Computed values

According to TASK, N_O near the SiO₂/Si₃N₄ interface (d = 1.4 Å from interface 2 into a-SiO₂, local coordination 2 × Si) (remark: one site in one model; one charge is only metastable; the same calculation in HSE06 missed its lab check) has a transition level above valence band of amorphous Si3N4 (+1/0) of -0.66 eV.
According to HSE06 hybrid DFT, an N vacancy near the Si₃N₄/polar-GaN interfaces (0.8 Å into GaN from interface 2, N-face GaN (0001̄) / Si₃N₄, mixed 3 Ga, 1 Si coordination) (remark: one site in one model; not converged with the cell's size; this method missed its lab check) has a transition level above valence band of amorphous Si3N4 (-1/-2) of 2.86 eV and a transition level below conduction band of amorphous Si3N4 (-1/-2) of 1.58 eV.
At the TASK level, N vacancy in the vicinity of the a-Si₃N₄/a-Al₂O₃ interface (d = 1.2 Å from interface 2 into a-Si₃N₄, local coordination 3 × Si) (remark: one site in one model; the defect moves or rebonds away from this site; the same calculation in HSE06 missed its lab check) shows a transition level above valence band of amorphous Si3N4 (+1/-1) of 1.95 eV.